Computed values

[LDA] Zr6TeSe5 in P-62m (remark: doubtful: it includes the strain energy of another functional's geometry): ΔE_mix vs. P63/mmc ZrTe and P63/mmc ZrSe = 24.42 meV per atom
[r2SCAN] Ti4WIn3 in P4/mmm, neutral tungsten-site vacancy (VW), 32-atom cell, chemical potentials of the pure elements: defect formation energy = 1.92 eV
[HSE06] CaYPd4Al2 in P-6m2, tantalum on the yttrium site (TaY), 1 out of 4: substitution energy E_sub = 2.62 eV
[HSE06] Mg2TiO4 in P4122, manganese on the titanium site (MnTi), 1 out of 4: computed largest spacing between adjacent energy levels near the Fermi level = 4.220 eV, computed energy gap between occupied and unoccupied states = 4.220 eV, M_tot per cell = 3 μB, max. atomic spin moment m_s = 2.986 μB
[r2SCAN] Sr2Rh3PdGe4 in P-4m2, neutral germanium-site vacancy (VGe) (site 2 of 3), 30-atom cell, chemical potentials of the pure elements: defect formation energy = 1.52 eV
[r2SCAN] BaSr3Pd in I4mm: mean density of states in a window of roughly ±0.4 eV centred on E_F = 0.735 states/eV per atom
[PBEsol+DMFT] ε-TiO, niobium on the titanium site (NbTi) (3-fold site), 1 out of 18: highest long-lived on-site d-electron moment in the paramagnetic (PM) phase = 0.105 μB, maximum short-time (τ = 0) d-shell moment = 1.654 μB
[AM05] BaSr2Mg2In2 in R-3m, (11-20) facet, thickness t = 10.4 Å (remark: doubtful: it includes the strain energy of another functional's geometry): surface energy γ = 0.70 J/m²
[r2SCAN] HfPo in P63/mmc, neutral Po vacancy, 36-atom cell: mean density of states in a window of roughly ±0.4 eV centred on E_F = 0.589 states/eV per atom
[mTASK] Bi2O2BrI in P4mm, two-dimensional structure, 2L (remark: doubtful): ionization potential (IP) = 6.90 eV
[r2SCAN+SOC] La3In2Ga2 in C2/m, (0 1 0) facet, thickness t = 10.4 Å (remark: doubtful: it includes the strain energy of another functional's geometry): surface energy γ = 0.97 J/m²
[HSE06] BaIr4In6 in I-42m: mean density of states in a window of roughly ±0.4 eV centred on E_F = 0.502 states/eV per atom
[PET-OMat-S (machine-learned potential)] suredaite (PbSnS3), (0 1 0) facet, thickness t = 7.8 Å: surface energy γ = 0.19 J/m²
[r2SCAN+D3(BJ)] La2SnI2 in P-3m1: ΔH_f = -1.58 eV atom⁻¹
[MACE-MPA-0 (machine-learned potential)] Y2CoZn in P4/mmm: second-order elastic constant C44 = 33.34 GPa, Poisson's ratio (Voigt–Reuss–Hill average) = 0.291, isotropic aggregate V_P = 4.450 km/s, polycrystalline shear wave velocity = 2.415 km/s, elastic-constant Debye temperature T_D = 291.1 K
[PET-OMat-S (machine-learned potential)] YRuSi in Pnma, (0 1 0) facet, thickness t = 8.6 Å: surface energy γ = 1.49 J/m²